Simulation summary

| formula | space group | system | functional | result |
|---|---|---|---|---|
| tetragonal ordered Ge0.25Si0.75 | P-4m2 | platinum replacing germanium, ordered alloy | DD-RSH-CAM | minimum Pt–Si interatomic distance in charge state +1 2.34 angstrom; magnitude of the Pt displacement from its lattice site for defect charge +1 0.04 angstrom; minimum Pt–Si interatomic distance in charge state 0 2.33 angstrom; magnitude of the Pt displacement from its lattice site for defect charge 0 0.03 angstrom; minimum Pt–Si interatomic distance in charge state -1 2.32 angstrom; magnitude of the Pt displacement from its lattice site for defect charge -1 0.03 angstrom |
| zinc-blende GeSi | F-43m | Pt on Ge's site | DD-RSH-CAM | minimum Pt–Si interatomic distance in charge state -2 2.27 angstrom; magnitude of the Pt displacement from its lattice site for defect charge -2 0.11 angstrom |